DFT results

ZrTi6Sn4 (space group R-3m) | r2SCAN meta-GGA | C11: 183 GPa | C12: 58.9 GPa | C13: 63.8 GPa | C33: 246 GPa | C44: 36.1 GPa | C14: -20.2 GPa
Gd2UN4 (space group Pbam) | r2SCAN shifted to the HSE06 gap | n (E ∥ a, λ = 589 nm): 2.98 | refractive index at 589 nm for light polarized along b: 3.01 | refractive index nc at 589 nm: 2.95
hexagonal HfMnSi (space group P6̄2m, hexagonal) | r2SCAN meta-GGA | incompressibility: 141 GPa
hexagonal YIr₆Si₄ (space group P6̄m2, hexagonal) | r2SCAN meta-GGA | computed band-gap energy (incl. SOC): 0.00 eV
orthorhombic Zr₃PN₆ (space group Cmc2₁, orthorhombic) | r2SCAN meta-GGA | distance between the nearest phosphorus and nitrogen atoms: 1.62 angstrom | distance between the nearest zirconium and nitrogen atoms: 2.13 angstrom
monoclinic Ca₃Ga₂Al₄ (space group C2/m, monoclinic) | r2SCAN meta-GGA | density of states at the Fermi level: 0.30 per eV per atom
monoclinic K₁₄Fe₄O₁₃ (space group P2₁/c, monoclinic) | HSE06 hybrid DFT | largest sphere-integrated Fe moment magnitude: 3.73 Bohr magnetons | largest sphere-integrated O moment magnitude: 0.21 Bohr magnetons
orthorhombic Ni₅PtZn₂ (space group Cmmm, orthorhombic) | r2SCAN meta-GGA | plasma frequency ωp: 5.28 eV | r.m.s. Fermi speed: 4.44 ×10⁵ m/s | ρλ: 9.37 ×10⁻¹⁶ Ω m² | lowest plasma frequency ωp: 5.04 eV | largest principal plasma frequency: 5.41 eV | ρλ along the most favorable axis: 9.05 ×10⁻¹⁶ Ω m²
orthorhombic Ca₂Pt₃Ge₄ (space group Cmce, orthorhombic) | r2SCAN meta-GGA | Pt 5d electron count per atom (filled states): 9.0 | centre of gravity of the occupied Pt 5d states with respect to the Fermi energy: -4.10 eV | Ge 4s electron count per atom (filled states): 1.6 | centre of gravity of the occupied Ge 4s states with respect to the Fermi energy: -8.93 eV | Ge 4p electron count per atom (filled states): 3.0 | centre of gravity of the occupied Ge 4p states with respect to the Fermi energy: -3.67 eV
tetragonal MgAu₁₄Ga (space group P4/mmm, tetragonal) | r2SCAN meta-GGA | Re(ε) at 633 nm: -11 | optical dielectric constant (imaginary part, 633 nm): 5.6
tetragonal YMgPd₂ (space group P4/mmm, tetragonal) | r2SCAN meta-GGA | atomic volume: 19 Å³/atom
monoclinic Pd₃Pt₄Cu₂ (space group C2/m, monoclinic) | r2SCAN meta-GGA | Pd 4d electron count per atom (filled states): 9.3 | centre of gravity of the occupied Pd 4d states with respect to the Fermi energy: -2.87 eV | Pt 5d electron count per atom (filled states): 9.0 | centre of gravity of the occupied Pt 5d states with respect to the Fermi energy: -3.12 eV | Cu 3d electron count per atom (filled states): 9.7 | centre of gravity of the occupied Cu 3d states with respect to the Fermi energy: -2.16 eV